At the r2SCAN ΔSCF level, a Ga atom (with a share of the trapped electrons; neighbours O at 1.85, 1.93 and 1.97 Å; nearest metal Zn at 2.42 Å; 1.53 Å from the defect) at an O vacancy (charge 0; the missing O was bonded to 1 Ga and 3 Zn; nearest metals Ga at 1.5 Å, Zn at 1.5 Å, Zn at 2.6 Å, Zn at 2.7 Å and Ga at 3.6 Å) in amorphous InGaZnO4 (remark: not checked against measurements; a learned potential made the glass) shows a Ga 2p chemical shift in binding energy, referenced to the average of all Ga sites in the defect-free film of -0.26 eV.
According to r2SCAN ΔSCF, a Ga atom (neighbours O at 1.82, 1.89, 1.95, 2.04 and 2.04 Å; nearest metal Ga at 3.11 Å; 2.0 Å from the defect) at an O vacancy (charge +2; the missing O was bonded to 3 Ga; nearest metals Ga at 1.7 Å, Ga at 2.0 Å, Ga at 2.0 Å, Ga at 3.0 Å and Ga at 3.5 Å) in amorphous Ga2O3 (remark: not checked against measurements; a learned potential made the glass; includes a lasting rearrangement of the glass; without the cell's charged background, about 0.2 eV higher per unit of positive charge) has a Ga 2p chemical shift in binding energy, referenced to the average of all Ga sites in the defect-free film of 0.18 eV.